Computed values

With GFN1-xTB (tight binding), we obtain for zinc-blende GaAs [F-43m] (+1% uniaxial strain along [111]) a lowest Γ-point phonon frequency excluding acoustic modes (imaginary reported as negative) of 207.6 cm^-1.
With PET-MAD-S 1.6 (machine-learned potential), we obtain for MgCdC2S6 [R-3] (-0.5% (0001) biaxial strain) a strain energy of 0.342 meV/atom and an avg. in-plane stress (+ = tension) of -0.565 GPa.
Calculations on half-Heusler NiErSb (-1.5% (001) biaxial strain) with PBEsol yield a D_calc of 9.643 g/cm³, a ⟨d_NN⟩ of 2.689 Å, a shortest Er nearest-neighbour distance of 2.689 Å, a longest center-to-vertex distance in the Er coordination polyhedron of 2.689 Å and a lattice strain Δd/d_0 of the (001) planes of 0.764 %.
With PBE, we obtain for Ti8C5 [R-3m] a density of states within about 0.4 eV of the Fermi energy of 0.504 states/eV per atom.
With PET-MAD-S 1.6 (machine-learned potential), we obtain for In2NP [P-4m2] a mean atomic volume of 20 Å³ per atom.
Calculations on SnSiO4 [P-3m1] with PBE yield a ΔH_f of -1.8 eV atom⁻¹.
With r²SCAN+rVV10, we obtain for Cd2MnS3 [I-4m2] a net spin moment of 0.0 μB per atom.
Calculations on FeTiLa2O6 [P4/mmm] (at the lattice parameters of La2TiScO6) with LDA yield a ⟨d_NN⟩ of 2.108 Å and a ⟨d_NN⟩ (Fe site, 6-fold coordination) of 1.971 Å.